Crystal	Symmetry	System	Method	Electron affinity (EA) [eV]	lab value
HfO2	Pca21	(110) surface, 3.6 Å film	LDA	2.45	HfO2 (phase not stated): electron affinity 2.5 eV
YHOS(010) surface	P2₁/m	7.7 Å film	r2SCAN	1.95	-
TiGeO₄(110) surface	C2/m	3.5 Å film	HSE06	4.17	-
Zr₃Se₄Te₂	-	substitutional S impurity at the Te site in a sheet, 25% S	HSE06	4.92	-
Ba₂AuN₂(010) surface	C2/c	4.3 Å film	HSE06	1.47	-
CsTiSeS2	P-1	(110) surface, 10.3 Å film	PBEsol	3.70	-
SiTe₂ (silicon ditelluride)	-	atomically thin sheet	HISS	3.43	-
Sc₂S₃ (scandium(III) sulfide)	Fddd	(010)-oriented surface, 5.1 Å film	vdW-DF3-opt1	4.23	-
ordered Hf₀.₇₅Ti₀.₂₅Se₂	R-3m	atomically thin sheet, 1 layer	r2SCAN+D3(BJ)	5.25	-
iron metagermanate clinopyroxene(001) surface	C2/c	10.0 Å film	r2SCAN	4.48	-
SrAgBi(110) surface	F-43m	7.5 Å film	HSE06	3.27	-
Cu2SiS3	Cmc21	(100) surface, 16.2 Å film	HSEsol	3.25	-
Ba₃WO₆ (tribarium tungstate)	C2/m	(010)-oriented surface, 9.1 Å film	HSE12	2.34	-
Pb2SeTe	C2/m	(010) surface, 17.8 Å film	LDA	4.27	-
In₃Ga₃S₂Te₄	Cm	atomically thin sheet, 1 layer	HSE06+D3	3.74	-
Cd2Zn2S3Te	R3m	(11-20) surface, 6.1 Å film	HSE06	3.50	-